{"formula": "Ho3PON4", "sg": "I4/mcm", "case": "(100) surface, ending in Ho over 2 N, from the bulk band edges", "xc": "r²SCAN", "remark": "The ionisation energy lies outside the usual range, so it may be wrong; 4f levels left out", "IP [eV]": 1.38}
{"formula": "(110) ordered In0.875Ga0.125P surface", "sg": "F-43m", "case": "outermost layer In3GaP4, subsurface P, from the bulk band edges", "xc": "r2SCAN+rVV10", "IP [eV]": 5.45}
{"formula": "wurtzite AlP", "sg": "P63mc", "case": "(10-10) surface, ending in AlP over AlP, from the bulk band edges", "xc": "HSE06", "IP [eV]": 6.12}
{"formula": "(010) CeB2O4Cl surface", "sg": "P-1", "case": "outermost layer Cl, subsurface Ce, O and O, from the bulk band edges", "xc": "HSE06", "IP [eV]": 7.03}
{"formula": "(10-1) Cd5ZnO6 surface", "sg": "C2/m", "case": "outermost layer O, subsurface Cd5ZnO4, from the bulk band edges", "xc": "r²SCAN", "IP [eV]": 4.92}
{"formula": "(021) AuAsO4 surface", "sg": "C2/c", "case": "outermost layer O, subsurface a half layer of Au and As, from the bulk band edges", "xc": "r²SCAN", "IP [eV]": 8.20}
{"formula": "(11-20) ZnMnS2 surface", "sg": "P3m1", "case": "outermost layer ZnMnS2, subsurface ZnMnS2, from the bulk band edges", "xc": "r²SCAN", "IP [eV]": 5.92}
{"formula": "(110) La3BiO7 surface", "sg": "Cmcm", "case": "outermost layer a half layer of O, subsurface 2 O and La, from the bulk band edges", "xc": "HSE06", "IP [eV]": 6.25}
{"formula": "(112) Zr3SnO8 surface", "sg": "I-42m", "case": "outermost layer O, subsurface O and 2 O, from the bulk band edges", "xc": "HSE06", "IP [eV]": 8.20}
{"formula": "Bi3ScO6", "sg": "R-3", "case": "(11-20) surface, ending in Bi over O, from the bulk band edges", "xc": "HSE06", "IP [eV]": 5.28}
{"formula": "Sr3SnS4", "sg": "I4/mmm", "case": "(100) surface, ending in Sr3SnS4 over Sr3SnS4, from the bulk band edges", "xc": "r2SCAN+rVV10", "IP [eV]": 3.59}
{"formula": "PbCrO(BO3)", "sg": "Pnma", "case": "(100) slab, outermost layer O (out of 3 O), subsurface B, 2 O (out of 3 O) and O, from the bulk band edges", "xc": "r2SCAN+U", "IP [eV]": 6.19}
{"formula": "(H3O)CdCl3", "sg": "Pnma", "case": "(101) surface, ending in Cl over 2 Cl, from the bulk band edges", "xc": "HSE06", "IP [eV]": 8.45}
{"formula": "SrGa2(P2O7)2", "sg": "P-1", "case": "(112) surface, ending in O over half a plane of O and O, from the bulk band edges", "xc": "r²SCAN", "IP [eV]": 9.10}
{"formula": "cubic SrHfO3", "sg": "Pm-3m", "case": "(100) surface, ending in SrO over HfO2, from the bulk band edges", "xc": "HSE06", "IP [eV]": 5.39}
{"formula": "(212) AuSnF6 surface", "sg": "P-1", "case": "outermost layer F, subsurface 2 F, from the bulk band edges", "xc": "r2SCAN+rVV10", "IP [eV]": 8.55}